Relaxed structures from a DFT study of atomic H adsorbed on Al-terminated Al3Ta(110) precovered with 17.2 H per nm²

They can include metastable forms and reference structures, such as a clean host or a free molecule. Learned potentials proposed many of the starting structures, and made any amorphous part.

A slab (Al66H25Ta18), relaxed in rev-vdW-DF2 with the first 48 atoms held:
109
Lattice="10.8783 0 0 -2.7196 12.8247 0 0 0 25" pbc="T T F"
Al 1.36 2.138 6
Al 4.079 2.138 6
Al 6.799 2.138 6
Al 9.518 2.138 6
Al -1.36 6.412 6
Al 1.36 6.412 6
Al 4.079 6.412 6
Al 6.799 6.412 6
Al -1.36 10.687 6
Al 1.36 10.687 6
Al 4.079 10.687 6
Al 6.799 10.687 6
Al 0 0 7.36
Ta 2.72 0 7.36
Al 5.439 0 7.36
Ta 8.159 0 7.36
Ta 0 4.275 7.36
Al 2.72 4.275 7.36
Ta 5.439 4.275 7.36
Al 8.159 4.275 7.36
Al 0 8.55 7.36
Ta 2.72 8.55 7.36
Al 5.439 8.55 7.36
Ta 8.159 8.55 7.36
Al 1.36 2.138 8.72
Al 4.079 2.138 8.72
Al 6.799 2.138 8.72
Al 9.518 2.138 8.72
Al -1.36 6.412 8.72
Al 1.36 6.412 8.72
Al 4.079 6.412 8.72
Al 6.799 6.412 8.72
Al -1.36 10.687 8.72
Al 1.36 10.687 8.72
Al 4.079 10.687 8.72
Al 6.799 10.687 8.72
Ta 0 0 10.079
Al 2.72 0 10.079
Ta 5.439 0 10.079
Al 8.159 0 10.079
Al 0 4.275 10.079
Ta 2.72 4.275 10.079
Al 5.439 4.275 10.079
Ta 8.159 4.275 10.079
Ta 0 8.55 10.079
Al 2.72 8.55 10.079
Ta 5.439 8.55 10.079
Al 8.159 8.55 10.079
Al 1.308 2.135 11.43
Al 4.103 2.148 11.391
Al 6.829 2.153 11.426
Al -1.35 6.409 11.444
Al 4.091 6.431 11.434
Al -1.37 10.667 11.448
Al 9.512 2.147 11.469
Al 1.363 6.413 11.513
Al 6.822 6.44 11.459
Al 1.37 10.671 11.461
Al 4.086 10.67 11.467
Al 6.798 10.691 11.455
Al 5.487 0.022 12.812
Ta 8.155 0.014 12.824
Al 10.874 0.003 12.764
Al 2.772 4.289 12.81
Al 8.207 4.263 12.789
Al -0.043 8.551 12.755
Al 5.419 8.567 12.763
Ta -0.003 12.805 12.822
Ta 0.073 4.249 12.93
Ta 5.492 4.274 12.859
Ta 8.122 8.559 12.929
H 3.076 1.758 13.005
Ta 2.693 8.543 12.955
H 4.907 2.671 13.486
H 4.172 0.27 13.977
Al 9.636 2.024 14.238
Al 6.935 2.106 14.217
Al -1.349 6.415 14.176
Al 6.813 6.39 14.234
Al 4.091 6.455 14.176
Al 1.216 10.601 14.212
Al -1.429 10.748 14.238
Al 3.978 10.736 14.224
Al 6.681 10.769 14.186
Al 1.565 2.057 14.258
Al 1.373 6.459 14.315
H -0.654 3.716 14.532
H 0.823 4.776 14.543
H 7.338 8.093 14.543
H 3.542 8.979 14.543
H 8.895 9.049 14.536
H 2.223 0.291 14.579
H 5.909 4.549 14.628
H 1.873 8.169 14.586
H 5.698 12.714 14.63
H 2.526 11.212 15.244
H 0.169 1.582 15.289
H 2.935 2.573 15.322
H 8.332 2.581 15.285
Al 4.55 3.33 15.283
H 2.774 5.948 15.31
H 8.189 5.894 15.271
H 5.421 6.83 15.288
H -0.058 6.898 15.307
H 5.333 10.289 15.287
H 8.041 11.245 15.261
H -0.101 10.218 15.351
H 5.798 2.011 15.54
H 4.566 4.046 16.708

A slab (Al66H25Ta18), relaxed in rev-vdW-DF2 with the first 48 atoms held:
109
Lattice="10.8783 0 0 -2.7196 12.8247 0 0 0 25" pbc="T T F"
Al 1.36 2.138 6
Al 4.079 2.138 6
Al 6.799 2.138 6
Al 9.518 2.138 6
Al -1.36 6.412 6
Al 1.36 6.412 6
Al 4.079 6.412 6
Al 6.799 6.412 6
Al -1.36 10.687 6
Al 1.36 10.687 6
Al 4.079 10.687 6
Al 6.799 10.687 6
Al 0 0 7.36
Ta 2.72 0 7.36
Al 5.439 0 7.36
Ta 8.159 0 7.36
Ta 0 4.275 7.36
Al 2.72 4.275 7.36
Ta 5.439 4.275 7.36
Al 8.159 4.275 7.36
Al 0 8.55 7.36
Ta 2.72 8.55 7.36
Al 5.439 8.55 7.36
Ta 8.159 8.55 7.36
Al 1.36 2.138 8.72
Al 4.079 2.138 8.72
Al 6.799 2.138 8.72
Al 9.518 2.138 8.72
Al -1.36 6.412 8.72
Al 1.36 6.412 8.72
Al 4.079 6.412 8.72
Al 6.799 6.412 8.72
Al -1.36 10.687 8.72
Al 1.36 10.687 8.72
Al 4.079 10.687 8.72
Al 6.799 10.687 8.72
Ta 0 0 10.079
Al 2.72 0 10.079
Ta 5.439 0 10.079
Al 8.159 0 10.079
Al 0 4.275 10.079
Ta 2.72 4.275 10.079
Al 5.439 4.275 10.079
Ta 8.159 4.275 10.079
Ta 0 8.55 10.079
Al 2.72 8.55 10.079
Ta 5.439 8.55 10.079
Al 8.159 8.55 10.079
Al 9.518 2.134 11.443
Al -1.356 6.41 11.434
Al 4.072 6.416 11.443
Al 6.789 6.421 11.431
Al -1.359 10.672 11.442
Al 6.793 10.688 11.422
Al 1.354 2.124 11.47
Al 4.076 2.139 11.525
Al 6.783 2.138 11.453
Al 1.355 6.402 11.481
Al 1.357 10.68 11.506
Al 4.096 10.691 11.509
Ta 8.129 8.533 12.749
Ta 8.196 0.031 12.802
Al 2.776 4.244 12.805
Ta 0.02 4.27 12.846
Ta 5.481 4.326 12.815
Al 8.161 4.341 12.797
Al -0.023 8.579 12.801
Al 5.419 8.551 12.828
Ta -0.067 12.806 12.805
Al 8.145 12.789 12.794
Ta 2.685 8.544 12.851
Al 2.744 12.682 12.939
H 4.118 0.819 13.617
Al 6.774 2.144 14.144
H 9.646 3.722 14.113
Al 6.832 10.612 14.1
Al 1.463 2.204 14.211
Al 1.308 6.379 14.197
Al 4.061 6.457 14.17
Al 6.779 6.473 14.164
Al 9.445 6.576 14.168
H 3.381 9.668 14.187
Al -1.431 10.611 14.151
Al 9.524 1.91 14.276
H 0.264 11.824 14.326
H 2.608 11.729 14.41
H 2.194 0.626 14.467
H 8.234 0.062 14.638
H 0.501 4.711 14.567
H 5.724 4.711 14.579
H 2.43 7.937 14.553
H 8.252 8.664 14.562
Al 1.401 10.377 14.566
Al 4.319 11.318 14.758
Al 4.446 3.256 15.108
H 8.183 2.564 15.241
H 2.71 5.849 15.191
H -0.053 6.953 15.234
H -0.397 9.919 15.221
H 5.707 10.165 15.241
H 8.126 11.178 15.167
H 0.054 1.69 15.304
H 2.734 2.675 15.305
H 8.167 5.973 15.252
H 5.396 6.916 15.268
H 5.612 1.842 15.404
H 1.626 10.405 16.14
H 4.015 11.482 16.308
H 4.48 3.884 16.576

A slab (Al66H25Ta18), relaxed in rev-vdW-DF2 with the first 48 atoms held:
109
Lattice="10.8783 0 0 -2.7196 12.8247 0 0 0 25" pbc="T T F"
Al 1.36 2.138 6
Al 4.079 2.138 6
Al 6.799 2.138 6
Al 9.518 2.138 6
Al -1.36 6.412 6
Al 1.36 6.412 6
Al 4.079 6.412 6
Al 6.799 6.412 6
Al -1.36 10.687 6
Al 1.36 10.687 6
Al 4.079 10.687 6
Al 6.799 10.687 6
Al 0 0 7.36
Ta 2.72 0 7.36
Al 5.439 0 7.36
Ta 8.159 0 7.36
Ta 0 4.275 7.36
Al 2.72 4.275 7.36
Ta 5.439 4.275 7.36
Al 8.159 4.275 7.36
Al 0 8.55 7.36
Ta 2.72 8.55 7.36
Al 5.439 8.55 7.36
Ta 8.159 8.55 7.36
Al 1.36 2.138 8.72
Al 4.079 2.138 8.72
Al 6.799 2.138 8.72
Al 9.518 2.138 8.72
Al -1.36 6.412 8.72
Al 1.36 6.412 8.72
Al 4.079 6.412 8.72
Al 6.799 6.412 8.72
Al -1.36 10.687 8.72
Al 1.36 10.687 8.72
Al 4.079 10.687 8.72
Al 6.799 10.687 8.72
Ta 0 0 10.079
Al 2.72 0 10.079
Ta 5.439 0 10.079
Al 8.159 0 10.079
Al 0 4.275 10.079
Ta 2.72 4.275 10.079
Al 5.439 4.275 10.079
Ta 8.159 4.275 10.079
Ta 0 8.55 10.079
Al 2.72 8.55 10.079
Ta 5.439 8.55 10.079
Al 8.159 8.55 10.079
Al 4.052 2.134 11.435
Al 6.804 2.157 11.425
Al -1.353 6.417 11.447
Al 4.088 6.414 11.431
Al 6.813 6.428 11.417
Al -1.348 10.669 11.445
Al 6.799 10.684 11.418
Al 1.346 2.111 11.491
Al 9.516 2.147 11.455
Al 1.35 6.414 11.479
Al 1.373 10.687 11.512
Al 4.085 10.684 11.47
Al 5.476 0.026 12.772
Ta 8.176 0.019 12.794
Al 2.716 4.298 12.795
Ta 5.453 4.276 12.85
Al 8.168 4.304 12.812
Al 5.417 8.538 12.813
Ta 8.111 8.538 12.773
Al -0.036 8.591 12.795
Al 8.165 12.781 12.81
Ta 0.012 4.272 12.894
Ta 2.692 8.55 12.886
Ta -0.003 12.78 12.853
H 4.594 2.795 13.471
H 4.178 0.772 13.7
Al 6.758 10.632 14.14
Al 9.629 1.968 14.226
Al 1.588 2.14 14.219
Al 6.942 2.102 14.175
Al 1.282 6.431 14.229
Al 4.03 6.411 14.184
Al 6.743 6.464 14.176
Al 9.396 6.559 14.177
Al -1.502 10.591 14.177
Al 4.15 10.976 14.248
H 0.56 11.798 14.328
H 3.219 9.408 14.414
H 2.284 0.551 14.542
H -0.626 3.607 14.466
H 2.476 7.835 14.541
H 5.771 4.602 14.624
H 0.399 4.909 14.563
H 8.384 8.49 14.58
H 5.291 12.69 14.61
Al 1.373 10.27 14.756
H 2.661 5.839 15.229
H -0.117 7.003 15.234
H 5.423 10.239 15.248
H 7.992 11.153 15.241
H 2.864 11.481 15.166
H 0.222 1.64 15.259
H 8.325 2.545 15.276
H 2.957 2.67 15.309
Al 4.604 3.287 15.318
H 8.064 5.994 15.276
H 5.351 6.847 15.288
H -0.495 10.057 15.344
H 5.789 1.932 15.48
H 1.506 9.941 16.311
H 4.68 3.975 16.753

A slab (Al66H25Ta18), relaxed in rev-vdW-DF2 with the first 48 atoms held:
109
Lattice="10.8783 0 0 -2.7196 12.8247 0 0 0 25" pbc="T T F"
Al 1.36 2.138 6
Al 4.079 2.138 6
Al 6.799 2.138 6
Al 9.518 2.138 6
Al -1.36 6.412 6
Al 1.36 6.412 6
Al 4.079 6.412 6
Al 6.799 6.412 6
Al -1.36 10.687 6
Al 1.36 10.687 6
Al 4.079 10.687 6
Al 6.799 10.687 6
Al 0 0 7.36
Ta 2.72 0 7.36
Al 5.439 0 7.36
Ta 8.159 0 7.36
Ta 0 4.275 7.36
Al 2.72 4.275 7.36
Ta 5.439 4.275 7.36
Al 8.159 4.275 7.36
Al 0 8.55 7.36
Ta 2.72 8.55 7.36
Al 5.439 8.55 7.36
Ta 8.159 8.55 7.36
Al 1.36 2.138 8.72
Al 4.079 2.138 8.72
Al 6.799 2.138 8.72
Al 9.518 2.138 8.72
Al -1.36 6.412 8.72
Al 1.36 6.412 8.72
Al 4.079 6.412 8.72
Al 6.799 6.412 8.72
Al -1.36 10.687 8.72
Al 1.36 10.687 8.72
Al 4.079 10.687 8.72
Al 6.799 10.687 8.72
Ta 0 0 10.079
Al 2.72 0 10.079
Ta 5.439 0 10.079
Al 8.159 0 10.079
Al 0 4.275 10.079
Ta 2.72 4.275 10.079
Al 5.439 4.275 10.079
Ta 8.159 4.275 10.079
Ta 0 8.55 10.079
Al 2.72 8.55 10.079
Ta 5.439 8.55 10.079
Al 8.159 8.55 10.079
Al 4.049 2.135 11.439
Al 9.521 2.132 11.435
Al 6.806 2.151 11.429
Al -1.357 6.416 11.442
Al 4.083 6.416 11.435
Al 6.805 6.438 11.412
Al -1.349 10.673 11.449
Al 6.798 10.687 11.418
Al 1.349 2.113 11.481
Al 1.344 6.419 11.486
Al 1.369 10.691 11.525
Al 4.082 10.683 11.462
Al 5.464 0.02 12.785
Ta 8.168 0.022 12.79
Al 2.726 4.309 12.767
Al 8.151 4.332 12.801
Al 5.413 8.543 12.81
Ta 8.109 8.545 12.775
Al -0.032 8.597 12.805
Al 8.156 12.78 12.802
Ta 0.007 4.262 12.87
Ta 5.463 4.272 12.859
Ta 2.694 8.546 12.897
Ta -0.02 12.798 12.862
H 4.589 2.795 13.475
H 4.17 0.766 13.721
H 9.608 3.743 14.113
Al 6.739 10.643 14.138
Al 6.924 2.083 14.181
Al 1.517 2.209 14.212
Al 1.267 6.308 14.248
Al 4.039 6.42 14.185
Al 6.769 6.474 14.167
Al 9.427 6.595 14.173
Al -1.517 10.597 14.184
Al 4.119 10.901 14.194
Al 9.621 1.917 14.261
H 0.465 11.835 14.376
H 2.235 0.632 14.529
H 2.371 7.777 14.515
H 3.15 9.358 14.477
H 5.659 4.629 14.639
H 0.451 4.667 14.614
H 8.325 8.571 14.589
H 5.29 12.656 14.6
Al 1.356 10.319 14.737
H 2.835 11.502 15.07
H 2.692 5.797 15.236
H 8.132 5.97 15.246
H 5.397 10.233 15.233
H 7.969 11.161 15.239
H 0.15 1.715 15.33
H 8.313 2.514 15.299
H 2.908 2.725 15.291
Al 4.584 3.261 15.326
H -0.082 6.936 15.262
H 5.386 6.851 15.283
H -0.523 10.053 15.352
H 5.759 1.903 15.479
H 1.479 10.022 16.299
H 4.669 3.924 16.772

A slab (Al66H25Ta18), relaxed in rev-vdW-DF2 with the first 48 atoms held:
109
Lattice="10.8783 0 0 -2.7196 12.8247 0 0 0 25" pbc="T T F"
Al 1.36 2.138 6
Al 4.079 2.138 6
Al 6.799 2.138 6
Al 9.518 2.138 6
Al -1.36 6.412 6
Al 1.36 6.412 6
Al 4.079 6.412 6
Al 6.799 6.412 6
Al -1.36 10.687 6
Al 1.36 10.687 6
Al 4.079 10.687 6
Al 6.799 10.687 6
Al 0 0 7.36
Ta 2.72 0 7.36
Al 5.439 0 7.36
Ta 8.159 0 7.36
Ta 0 4.275 7.36
Al 2.72 4.275 7.36
Ta 5.439 4.275 7.36
Al 8.159 4.275 7.36
Al 0 8.55 7.36
Ta 2.72 8.55 7.36
Al 5.439 8.55 7.36
Ta 8.159 8.55 7.36
Al 1.36 2.138 8.72
Al 4.079 2.138 8.72
Al 6.799 2.138 8.72
Al 9.518 2.138 8.72
Al -1.36 6.412 8.72
Al 1.36 6.412 8.72
Al 4.079 6.412 8.72
Al 6.799 6.412 8.72
Al -1.36 10.687 8.72
Al 1.36 10.687 8.72
Al 4.079 10.687 8.72
Al 6.799 10.687 8.72
Ta 0 0 10.079
Al 2.72 0 10.079
Ta 5.439 0 10.079
Al 8.159 0 10.079
Al 0 4.275 10.079
Ta 2.72 4.275 10.079
Al 5.439 4.275 10.079
Ta 8.159 4.275 10.079
Ta 0 8.55 10.079
Al 2.72 8.55 10.079
Ta 5.439 8.55 10.079
Al 8.159 8.55 10.079
Al 6.781 2.161 11.444
Al 1.353 6.386 11.444
Al 4.072 6.399 11.429
Al 6.789 6.415 11.439
Al 6.771 10.7 11.428
Al 1.357 2.114 11.489
Al 4.077 2.132 11.544
Al 9.519 2.154 11.458
Al -1.358 6.43 11.46
Al -1.37 10.676 11.481
Al 1.358 10.663 11.492
Al 4.091 10.694 11.479
Ta 8.199 0.091 12.775
Al 2.751 4.223 12.843
Ta 5.451 4.333 12.809
Al 8.167 4.331 12.802
Ta 2.67 8.5 12.762
Al 5.388 8.514 12.819
Al -0.06 8.632 12.821
Ta 8.08 8.55 12.784
Ta -0.009 12.747 12.836
Al 8.166 12.747 12.805
Ta 0.016 4.284 12.867
Al 2.806 12.691 12.9
H 3.962 9.734 13.272
H 4.194 0.652 13.742
Al 6.774 2.209 14.135
Al 6.614 10.654 14.095
Al 1.556 2.051 14.204
Al 9.555 2.078 14.177
Al 6.692 6.445 14.18
Al 1.278 6.526 14.185
Al 3.974 6.471 14.168
Al 9.356 6.562 14.196
H 0.378 11.54 14.202
Al -1.589 10.569 14.339
H 8.654 0.344 14.538
H 2.299 0.463 14.542
H -0.452 3.611 14.497
H 0.509 4.955 14.496
H 5.815 4.672 14.569
H 8.311 8.511 14.592
H 2.711 8.554 14.586
Al 1.645 10.2 14.593
H 2.888 11.4 14.715
Al 4.439 3.28 15.117
H 7.815 11.264 15.136
Al 4.482 11.922 15.086
H 0.111 1.555 15.151
H 8.199 2.66 15.177
H -0.162 7.002 15.225
H 2.766 2.605 15.319
H 2.61 6.033 15.267
H 8.035 5.995 15.281
H 5.297 6.914 15.26
H 5.397 10.387 15.327
H 5.633 1.905 15.416
H -0.942 10.255 15.756
H 1.323 10.092 16.143
H 4.449 3.952 16.565
H 4.369 12.498 16.561

A slab (Al66H24Ta18), relaxed in rev-vdW-DF2 with the first 48 atoms held:
108
Lattice="10.8783 0 0 -2.7196 12.8247 0 0 0 25" pbc="T T F"
Al 1.36 2.138 6
Al 4.079 2.138 6
Al 6.799 2.138 6
Al 9.518 2.138 6
Al -1.36 6.412 6
Al 1.36 6.412 6
Al 4.079 6.412 6
Al 6.799 6.412 6
Al -1.36 10.687 6
Al 1.36 10.687 6
Al 4.079 10.687 6
Al 6.799 10.687 6
Al 0 0 7.36
Ta 2.72 0 7.36
Al 5.439 0 7.36
Ta 8.159 0 7.36
Ta 0 4.275 7.36
Al 2.72 4.275 7.36
Ta 5.439 4.275 7.36
Al 8.159 4.275 7.36
Al 0 8.55 7.36
Ta 2.72 8.55 7.36
Al 5.439 8.55 7.36
Ta 8.159 8.55 7.36
Al 1.36 2.138 8.72
Al 4.079 2.138 8.72
Al 6.799 2.138 8.72
Al 9.518 2.138 8.72
Al -1.36 6.412 8.72
Al 1.36 6.412 8.72
Al 4.079 6.412 8.72
Al 6.799 6.412 8.72
Al -1.36 10.687 8.72
Al 1.36 10.687 8.72
Al 4.079 10.687 8.72
Al 6.799 10.687 8.72
Ta 0 0 10.079
Al 2.72 0 10.079
Ta 5.439 0 10.079
Al 8.159 0 10.079
Al 0 4.275 10.079
Ta 2.72 4.275 10.079
Al 5.439 4.275 10.079
Ta 8.159 4.275 10.079
Ta 0 8.55 10.079
Al 2.72 8.55 10.079
Ta 5.439 8.55 10.079
Al 8.159 8.55 10.079
Al 6.787 2.159 11.442
Al 4.086 6.409 11.443
Al 6.808 6.396 11.432
Al -1.353 10.662 11.437
Al 4.073 10.706 11.45
Al 6.789 10.685 11.427
Al 1.352 2.114 11.494
Al 4.072 2.148 11.493
Al 9.514 2.148 11.456
Al -1.347 6.419 11.453
Al 1.37 6.411 11.48
Al 1.369 10.678 11.492
Al 5.459 0.014 12.783
Ta 8.165 0.016 12.795
Al 2.76 4.209 12.845
Ta 5.47 4.311 12.821
Al 8.182 4.311 12.815
Al 5.451 8.498 12.794
Ta 8.12 8.538 12.769
Al -0.035 8.596 12.773
Ta -0.006 12.762 12.836
Al 8.156 12.78 12.803
Ta 0.024 4.276 12.883
Ta 2.7 8.569 12.878
H 4.102 0.996 13.497
H 4.079 9.2 13.976
Al 6.811 10.629 14.145
Al 9.573 2.005 14.203
Al 1.563 2.059 14.232
Al 6.83 2.141 14.155
Al 4.014 6.381 14.169
Al 6.726 6.431 14.166
Al 1.31 6.514 14.206
Al 9.392 6.562 14.185
Al -1.452 10.619 14.156
H 0.879 11.811 14.205
Al 4.205 11.054 14.332
H 2.272 0.438 14.549
H -0.429 3.553 14.494
H 0.427 4.982 14.519
H 5.81 4.673 14.582
H 2.382 8.155 14.632
H 8.453 8.424 14.565
H 5.341 12.776 14.622
Al 1.449 10.179 14.802
Al 4.49 3.238 15.125
H 0.143 1.541 15.2
H 8.258 2.583 15.227
H 2.644 5.924 15.234
H 5.292 6.921 15.241
H -0.116 7.033 15.22
H 8.063 11.173 15.231
H 2.812 2.574 15.326
H 8.045 6.016 15.287
H -0.422 10.059 15.291
H 5.529 10.264 15.272
H 5.691 1.846 15.431
H 3.039 11.277 15.441
H 1.466 9.979 16.385
H 4.512 3.883 16.587
